crystal  symmetry  functional  remark  result
ordered CaZn0.75Hg0.25As  P1, no. 1  PET-MAD-S 1.6+D3(BJ) (machine-learned potential)  -  shear modulus (Hill average) 25.75 GPa; Young's modulus (Hill average) 66.63 GPa; highest zone-centre vibration of the computed cell 227.0 cm⁻¹; energy of mixing from CaZnAs and CaHgAs in the C2/m structure -12.66 meV/atom; Poisson's ratio (Hill average) 0.294; longitudinal speed of sound in a polycrystal 4.131 km/s
ordered Si0.25Ge0.75SSe  P1, no. 1  DFT-LDA  doubtful  hole mass (harmonic mean over directions) 0.979 m_e